Simulation summary

## antimony arsenide in Pbam, start: HSE06
G0W0@HSE06 with spin-orbit coupling results
energy margin of the class assignment at the G0W0 level: 0.12 eV
signed inversion gap at the G0W0 level (negative when bands are inverted): 0.12 eV
lasting inversion energy from one-shot GW: 0.12 eV